Calculated properties

Compound & Symmetry & System & experimental value & Method & Remark & ΔHf [eV per atom] \\
\hline
WSn3S4Se4 & - & two-dimensional structure & - & PET-OMAD-S (machine-learned potential) & - & -0.2 \\
Ga2EuSe4 & Cccm, orthorhombic & - & - & PBE+U & - & -1.3 \\
Ga4Te & P-42_1c, tetragonal & - & - & PET-OMat-S (machine-learned potential) & doubtful: it relaxed to a cell whose proportions differ from the given one's by over 8% & 0.0 \\
PbZn4S5 & R3m & - & - & AM05 & doubtful: it includes the strain energy of another functional's geometry & -0.6 \\
Zr2HfCN2 & I4mm, tetragonal & - & - & DFT (LDA) & doubtful: it includes the strain energy of another functional's geometry & -1.8 \\
ordered Sn0.5Si0.5O2 & P2_1, monoclinic & - & - & LAK & doubtful: it includes the strain energy of another functional's geometry & -2.3 \\
SnHgSe2 & P-6m2 & - & - & DFT-r2SCAN & doubtful: it includes the strain energy of another functional's geometry & -0.1 \\
RuCo2IrSi4 & Pm, monoclinic & - & - & DFT (LDA) & doubtful: it includes the strain energy of another functional's geometry & -0.7 \\
SnK4Te4 & P-43m, cubic & - & - & DFT-PBE & - & -0.8 \\
TaAs2 & I4/mmm, tetragonal & - & - & DFT (LDA) & doubtful: it includes the strain energy of another functional's geometry & -0.3 \\
MgO2 & I4_1/amd, tetragonal & - & MgO2 (Pa-3): formation enthalpy = -148.9 kcal/mol (298 K) & RPBE & - & -0.7 \\
BiPt2SrP & I4mm, tetragonal & - & - & MS2 & doubtful: it includes the strain energy of another functional's geometry & -0.5 \\
FeBrCl & P4/nmm & - & - & SevenNet-l3i5 (machine-learned potential) & - & -0.1 \\
Au3Ag2Cu2Sn2 & P3m1 & - & - & DFT-PBE & doubtful: it includes the strain energy of another functional's geometry & 0.1 \\
ReTiS3Te & P3m1, trigonal & - & - & PET-OMat-S (machine-learned potential) & doubtful: it includes the strain energy of another functional's geometry & -0.5 \\
SnSiO3 & Cm, monoclinic & - & - & SevenNet-l3i5 (machine-learned potential) & - & -1.9 \\